According to TASK on r2SCAN geometries, hexagonal SiC (4H, P6₃mc) with 1.0×10²¹ N atoms/cm³ occupying 2.08% of the Si positions (r2SCAN cell dimensions of the dopant-free crystal, periodic neutral dopants, h site 4-fold coordinated by C, local point group 3m, spin-orbit effects excluded) (remark: not checked against measurements; another form is close in energy, and other methods may prefer it) has a calculated mean energy of the minority-spin N p level in the gap (above the valence band edge) of 2.32 eV, a calculated bottom of the minority-spin N p level in the gap (above the valence band edge) of 2.28 eV, a calculated top of the minority-spin N p level in the gap (above the valence band edge) of 2.35 eV, a filling of the minority-spin N p level in the gap of 0.0 % and a share on N of the minority-spin N p level in the gap of 29 %.